Gd(NO3)3·6H2O [P-1, triclinic]
functional: r2SCAN+rVV10
first-neighbor distance r(H–O): 0.97 Å
first-neighbor distance r(N–O): 1.22 Å
first-neighbor distance r(Gd–O): 2.34 Å

Y2PtAg3 [Pmm2, orthorhombic]
functional: r²SCAN
d_NN(Ag–Ag): 2.66 Å
first-neighbor distance r(Pt–Ag): 2.71 Å
first-neighbor distance r(Y–Pt): 2.95 Å
first-neighbor distance r(Y–Ag): 3.06 Å

KNaNpO3 [P21/m, monoclinic]
functional: r2SCAN+U
first-neighbor distance r(Np–O): 2.08 Å
first-neighbor distance r(Na–O): 2.38 Å
first-neighbor distance r(K–O): 2.63 Å

CaLa2MgFe [P4/mmm]
functional: r²SCAN
first-neighbor distance r(La–Fe): 2.69 Å
first-neighbor distance r(Mg–Fe): 2.70 Å
first-neighbor distance r(Ca–Mg): 3.80 Å

SrTe2F11 [Ibam, orthorhombic]
functional: r²SCAN
first-neighbor distance r(Te–F): 1.87 Å
first-neighbor distance r(Sr–F): 2.49 Å

Ac6CmO12 [R-3, rhombohedral]
functional: r²SCAN
minimum Cm–O interatomic distance: 2.12 Å
first-neighbor distance r(Ac–O): 2.44 Å

CsCeHgBr6 [P312]
functional: r2SCAN+rVV10
first-neighbor distance r(Hg–Br): 2.83 Å
first-neighbor distance r(Ce–Br): 2.92 Å
first-neighbor distance r(Cs–Br): 3.56 Å

Sc4PtZn3 [Pmmm, orthorhombic]
functional: r²SCAN
first-neighbor distance r(Sc–Pt): 2.82 Å
first-neighbor distance r(Sc–Zn): 2.84 Å

C13H21Cl2Ir [P-1, triclinic]
functional: r2SCAN+rVV10
first-neighbor distance r(C–H): 1.09 Å
d_NN(C–C): 1.43 Å
first-neighbor distance r(Ir–C): 2.11 Å
first-neighbor distance r(Ir–Cl): 2.40 Å

TaNb14Al [P4/mmm]
functional: r²SCAN
d_NN(Nb–Nb): 2.83 Å
first-neighbor distance r(Ta–Nb): 2.85 Å
first-neighbor distance r(Nb–Al): 2.88 Å

ScZrCS [P-6m2]
functional: r²SCAN
first-neighbor distance r(Zr–C): 2.31 Å
first-neighbor distance r(Sc–C): 2.36 Å
first-neighbor distance r(Sc–S): 2.64 Å
first-neighbor distance r(Zr–S): 2.70 Å

VPd15Bi4 [P4/mmm]
functional: r²SCAN
d_NN(Pd–Pd): 2.74 Å
first-neighbor distance r(V–Pd): 2.74 Å
first-neighbor distance r(Pd–Bi): 2.87 Å

AgNb3VS8 [R3m, rhombohedral]
functional: r2SCAN+rVV10
first-neighbor distance r(Ag–S): 2.40 Å
first-neighbor distance r(V–S): 2.40 Å
first-neighbor distance r(Nb–S): 2.45 Å

Y4Zn3In [R-3m, rhombohedral]
functional: r²SCAN
first-neighbor distance r(Y–Zn): 3.03 Å
first-neighbor distance r(Y–In): 3.17 Å

BaTiGe2O7 [C2, monoclinic]
functional: r²SCAN
first-neighbor distance r(Ge–O): 1.72 Å
first-neighbor distance r(Ti–O): 1.89 Å
first-neighbor distance r(Ba–O): 2.52 Å

PtCu2Au2 [Cmmm]
functional: r²SCAN
first-neighbor distance r(Pt–Cu): 2.62 Å
first-neighbor distance r(Cu–Au): 2.69 Å

Cu2AuAl2 [C2/m, monoclinic]
functional: r²SCAN
first-neighbor distance r(Cu–Al): 2.55 Å
first-neighbor distance r(Au–Al): 2.67 Å

CaZn11Al [C2/m, monoclinic]
functional: r²SCAN
d_NN(Zn–Zn): 2.55 Å
first-neighbor distance r(Zn–Al): 2.59 Å
first-neighbor distance r(Ca–Zn): 3.13 Å

Cs2RbSn2I7 [I4/mmm, tetragonal]
functional: r2SCAN+rVV10
first-neighbor distance r(Sn–I): 3.07 Å
first-neighbor distance r(Cs–I): 3.78 Å
first-neighbor distance r(Rb–I): 4.24 Å

SrIn2SnCl6 [R3, rhombohedral]
functional: r2SCAN+rVV10
first-neighbor distance r(Sn–Cl): 2.74 Å
first-neighbor distance r(Sr–Cl): 2.89 Å
first-neighbor distance r(In–Cl): 2.95 Å

NaRhSe2 [P-3m1, trigonal]
functional: r²SCAN
first-neighbor distance r(Rh–Se): 2.52 Å
first-neighbor distance r(Na–Se): 2.99 Å

C8H14N4O4 [P-1, triclinic]
functional: r2SCAN+rVV10
first-neighbor distance r(H–O): 0.98 Å
first-neighbor distance r(H–N): 1.01 Å
first-neighbor distance r(C–H): 1.08 Å
first-neighbor distance r(C–O): 1.23 Å
first-neighbor distance r(C–N): 1.32 Å

C18H16CuNa2O16 [P-1, triclinic]
functional: r2SCAN+rVV10
first-neighbor distance r(H–O): 0.97 Å
first-neighbor distance r(H–C): 1.08 Å
first-neighbor distance r(C–O): 1.22 Å
d_NN(C–C): 1.38 Å
first-neighbor distance r(Cu–O): 1.95 Å
first-neighbor distance r(Na–O): 2.38 Å

BaSiTe3 [P-1, triclinic]
functional: r2SCAN+rVV10
first-neighbor distance r(Si–Te): 2.46 Å
first-neighbor distance r(Ba–Te): 3.53 Å

Ba2Au3In4Ga [P-4m2, tetragonal]
functional: r²SCAN
first-neighbor distance r(Au–In): 2.76 Å
first-neighbor distance r(In–Ga): 2.80 Å
first-neighbor distance r(Ba–Au): 3.66 Å

La2Ni3RuSn4 [P-4m2, tetragonal]
functional: r²SCAN
first-neighbor distance r(Ni–Sn): 2.54 Å
first-neighbor distance r(Ru–Sn): 2.61 Å
first-neighbor distance r(La–Sn): 3.36 Å

Sc3MgN [Cm, monoclinic]
functional: r²SCAN
first-neighbor distance r(Sc–N): 2.20 Å
first-neighbor distance r(Sc–Mg): 3.19 Å

RhRuO4 [I41md, tetragonal]
functional: r²SCAN
first-neighbor distance r(Ru–O): 1.94 Å
first-neighbor distance r(Rh–O): 1.96 Å

yttrium molybdate [P-421m, tetragonal]
functional: r²SCAN
first-neighbor distance r(Mo–O): 1.75 Å
first-neighbor distance r(Y–O): 2.24 Å

Ca2PdPt2 [Immm]
functional: r²SCAN
d_NN(Pt–Pt): 2.62 Å
first-neighbor distance r(Pd–Pt): 2.66 Å
first-neighbor distance r(Ca–Pt): 2.93 Å

InTiSe2 [P-6m2, hexagonal]
functional: r²SCAN
first-neighbor distance r(Ti–Se): 2.61 Å
first-neighbor distance r(In–Se): 3.24 Å

CsOsTaO6 [Imma, orthorhombic]
functional: r²SCAN
first-neighbor distance r(Os–O): 1.90 Å
first-neighbor distance r(Ta–O): 1.96 Å
first-neighbor distance r(Cs–O): 3.22 Å